Compound & Case & Functional & Remark & Result \\
\hline
bare NiAl(110) & ordered monolayer of the sulfonic acid C4H10O3S (R-SO3H → RSO3* + ½ H2, R = butyl), 3.46 molecules per nm², 2 per cell & r2SCAN+rVV10 on rev-vdW-DF2 geometries & this kind of calculation missed its lab check; such changes were mostly too negative & change in work function on coating -0.79 eV \\
bare ZrN(100) & ordered monolayer of the phosphonic acid C12H27O3P (R-PO(OH)2 → RPO3H* + ½ H2, R = dodecyl), 4.77 molecules per nm², 1 per cell & rev-vdW-DF2 & this kind of calculation missed its lab check; such changes were mostly too negative & change in work function on coating 0.18 eV \\
H-capped Si(110) (every first-layer Si bearing a single H) & ordered monolayer of the alkene C12H7F17 (Si-H* + R-CH=CH2 → Si-CH2CH2R*, R = 1H,1H,2H,2H-perfluorodecyl), molecular coverage 3.19 nm⁻², 2 per periodic cell & optB88-vdW on rev-vdW-DF2 geometries & this kind of calculation missed its lab check; such changes were mostly too negative & change in work function on coating (the step in the vacuum level, with no band bending) 0.61 eV \\
clean (110) facet of RuO₂ & ordered monolayer of the phosphonic acid C8H19O3P (R-PO(OH)2 → RPO3H* + H*, R = octyl, H* on a surface anion), molecular coverage 3.4 nm⁻², 2 per periodic cell & BEEF-vdW on rev-vdW-DF2 geometries & this kind of calculation missed its lab check; r2SCAN+rVV10's magnetism here may be an artefact; such changes were mostly too negative; without spin, though the layer may be magnetic & change in work function on coating -0.23 eV \\
bare θ-TaN(0001), ending in Ta & ordered monolayer of the carboxylic acid C5H10O2 (R-COOH → RCOO* + ½ H2, R = butyl), 4.48 molecules per nm², 1 per cell & rev-vdW-DF2 & this kind of calculation missed its lab check; such changes were mostly too negative; a carboxylate has bent over, and binds through its carbon too & change in work function on coating -2.39 eV \\
pristine Au(111) & ordered monolayer of the amine C8H19N (R-NH2 → RNH2*, R = octyl), molecular coverage 4.58 nm⁻², 1 per periodic cell & optB88-vdW on rev-vdW-DF2 geometries & this kind of calculation missed its lab check; such changes were mostly too negative; noisy by about 0.05 eV; without the herringbone reconstruction & change in work function on coating -2.76 eV \\
clean (100) facet of TiN & ordered monolayer of the thiol C11H22S (R-SH → RS* + ½ H2, R = undec-10-enyl), molecular coverage 3.74 nm⁻², 1 per periodic cell & optB88-vdW on rev-vdW-DF2 geometries & this kind of calculation missed its lab check; such changes were mostly too negative; noisy by about 0.05 eV & change in work function on coating 1.18 eV \\
pristine Al(111) & ordered monolayer of the amine C8H19N (R-NH2 → RNH2*, R = octyl), molecular coverage 4.84 nm⁻², 1 per periodic cell & r2SCAN+rVV10 on rev-vdW-DF2 geometries & this kind of calculation missed its lab check; such changes were mostly too negative; a thicker slab binds a little more weakly & change in work function on coating -2.89 eV \\
bare Ir(111) & ordered monolayer of the carboxylic acid C12H24O2 (R-COOH → RCOO* + ½ H2, R = undecyl), 3.93 molecules per nm², 1 per cell & optB88-vdW on rev-vdW-DF2 geometries & this kind of calculation missed its lab check; such changes were mostly too negative; noisy by about 0.05 eV & change in work function on coating -1.84 eV \\
bare Cu(100) & ordered monolayer of the carboxylic acid C13H10O2 (R-COOH → RCOO* + ½ H2, R = biphenyl-4-yl), 5.26 molecules per nm², 2 per cell & r2SCAN+rVV10 on rev-vdW-DF2 geometries & this kind of calculation missed its lab check; such changes were mostly too negative & change in work function on coating -1.40 eV \\
hydroxylated monoclinic HfO₂(-111) with 2.3 terminal and 2.3 bridging OH per nm² & ordered monolayer of the aminosilane C8H21NSi (O-H* + R-SiMe2(NMe2) → O-SiMe2R* + HNMe2, R = butyl), molecular coverage 2.29 nm⁻², 1 per periodic cell & BEEF-vdW on rev-vdW-DF2 geometries & this kind of calculation missed its lab check; such changes were mostly too negative & change in work function on coating (the step in the vacuum level, with no band bending) -0.27 eV \\
pristine Pt(111) & ordered monolayer of the phosphonic acid C18H39O3P (R-PO(OH)2 → RPO3H* + ½ H2, R = octadecyl), molecular coverage 5 nm⁻², 1 per periodic cell & BEEF-vdW on rev-vdW-DF2 geometries & this kind of calculation missed its lab check; such changes were mostly too negative; includes a rearrangement of the surface & change in work function on coating -2.15 eV \\
bare TiO₂(110) in the rutile structure & ordered monolayer of the thiol C12H10S (R-SH → RS* + H*, R = biphenyl-4-yl, H* on a surface anion), molecular coverage 5.23 nm⁻², 2 per periodic cell & rev-vdW-DF2 & this kind of calculation missed its lab check; sensitive to the slab's thickness; such changes were mostly too negative; not every molecule is bonded to the surface; protons moved, so the layer isn't quite the equation's product; may be far off, as the layer closes the slab's gap & change in work function on coating (the step in the vacuum level, with no band bending) -0.88 eV \\
bare GeO₂(110) in the rutile structure & ordered monolayer of the amine C4H11N (R-NH2 → RNH2*, R = butyl), molecular coverage 3.74 nm⁻², 2 per periodic cell & r2SCAN+rVV10 on rev-vdW-DF2 geometries & this kind of calculation missed its lab check; sensitive to the slab's thickness; such changes were mostly too negative & change in work function on coating (the step in the vacuum level, with no band bending) -3.32 eV \\
hexagonal La₂O₃, clean (0001) surface & ordered monolayer of the carboxylic acid C7H6O2 (R-COOH → RCOO* + H*, R = phenyl, H* on a surface anion), molecular coverage 3.74 nm⁻², 2 per periodic cell & optB88-vdW on rev-vdW-DF2 geometries & this kind of calculation missed its lab check; such changes were mostly too negative; includes a rearrangement of the surface & change in work function on coating (the step in the vacuum level, with no band bending) -1.27 eV \\
pristine Ru(0001) & ordered monolayer of the phosphonic acid C6H2F5O3P (R-PO(OH)2 → RPO3H* + ½ H2, R = pentafluorophenyl), molecular coverage 2.65 nm⁻², 1 per periodic cell & BEEF-vdW on rev-vdW-DF2 geometries & this kind of calculation missed its lab check; such changes were mostly too negative & change in work function on coating -0.55 eV \\
bare Ni(111) & ordered monolayer of the alkyne C10H18 (R-C≡CH → RCC* + ½ H2, R = octyl), 5.5 molecules per nm², 2 per cell & optB88-vdW on rev-vdW-DF2 geometries & this kind of calculation missed its lab check; such changes were mostly too negative; noisy by about 0.05 eV & change in work function on coating -1.47 eV \\
bare Ti(0001) & ordered monolayer of the thiol C6H6S (R-SH → RS* + ½ H2, R = phenyl), 3.85 molecules per nm², 2 per cell & BEEF-vdW on rev-vdW-DF2 geometries & this kind of calculation missed its lab check; r2SCAN+rVV10's magnetism here may be an artefact; such changes were mostly too negative; a ring has leant over, and binds through its carbons; a packing with broken molecules is lower, so the layer may not last; without spin, though the layer may be magnetic & change in work function on coating -1.28 eV \\
bare SnO₂(110) in the rutile structure & ordered monolayer of the thiol C11H24S (R-SH → RS* + H*, R = undecyl, H* on a surface anion), molecular coverage 2.33 nm⁻², 1 per periodic cell & r2SCAN+rVV10 on rev-vdW-DF2 geometries & this kind of calculation missed its lab check; sensitive to the slab's thickness; such changes were mostly too negative & change in work function on coating (the step in the vacuum level, with no band bending) -1.15 eV \\
pristine Re(0001) & ordered monolayer of the phosphonic acid C6H7O3P (R-PO(OH)2 → RPO3H* + ½ H2, R = phenyl), molecular coverage 5.08 nm⁻², 2 per periodic cell & optB88-vdW on rev-vdW-DF2 geometries & this kind of calculation missed its lab check; such changes were mostly too negative; noisy by about 0.05 eV & change in work function on coating -2.70 eV \\
clean (100) facet of MgO & ordered monolayer of the carboxylic acid C7H6O2 (R-COOH → RCOO* + H*, R = phenyl, H* on a surface anion), molecular coverage 3.25 nm⁻², 2 per periodic cell & rev-vdW-DF2 & this kind of calculation missed its lab check; such changes were mostly too negative & change in work function on coating (the step in the vacuum level, with no band bending) 0.45 eV \\
bare tetragonal SrTiO3(001), SrO-ended & ordered monolayer of the amine C8H19N (R-NH2 → RNH2*, R = octyl), 3.3 molecules per nm², 1 per cell & optB88-vdW on rev-vdW-DF2 geometries & this kind of calculation missed its lab check; such changes were mostly too negative & change in work function on coating (the step in the vacuum level, with no band bending) 0.21 eV \\
clean (110) facet of RuAl & ordered monolayer of C6H6O (R-OH → RO* + ½ H2, R = phenyl), molecular coverage 3.99 nm⁻², 2 per periodic cell & rev-vdW-DF2 & this kind of calculation missed its lab check; r2SCAN+rVV10's magnetism here may be an artefact; such changes were mostly too negative & change in work function on coating -1.28 eV \\
clean (100) facet of TiC & ordered monolayer of the carboxylic acid C9H18O2 (R-COOH → RCOO* + ½ H2, R = octyl), molecular coverage 4.29 nm⁻², 2 per periodic cell & r2SCAN+rVV10 on rev-vdW-DF2 geometries & this kind of calculation missed its lab check; such changes were mostly too negative & change in work function on coating -0.49 eV \\